Simulation summary

With hybrid DFT (HSE06), we obtain for Ga_Al near the a-Al2O3/a-InGa3Zn2O8 interface (distance to interface 1 = 0.8 Å, in a-Al2O3, O coordination number 6) (remark: one site in one model; shallow levels aren't counted) an equilibrium charge state over the entire bandgap of amorphous InGa3Zn2O8 of 0.00 e.